DFT results

1. tetragonal strontium metatantalate in P4/mmm: HSE06 lowest q = 0 optical phonon frequency ν_opt (minus sign if imaginary) 65.74 cm-1
2. rhombohedral SrB2HfO6 in R-3c, at the lattice parameters of BaB2HfO6: PBEsol lowest q = 0 optical phonon frequency ν_opt (minus sign if imaginary) 36.22 cm-1, ⟨ε∞⟩ 3.318, n∞ (orientational average) 1.822, double refraction (ne − no) -0.165
3. Ni3In in P63/mmc, +1.5% biaxial strain in the (11-20) plane: PBEsol lowest q = 0 optical phonon frequency ν_opt (minus sign if imaginary) 86.21 cm-1
4. tetragonal Pd7V in I4/mmm, uniaxial [110] strain of +2%: GFN1-xTB (tight binding) lowest q = 0 optical phonon frequency ν_opt (minus sign if imaginary) 85.84 cm-1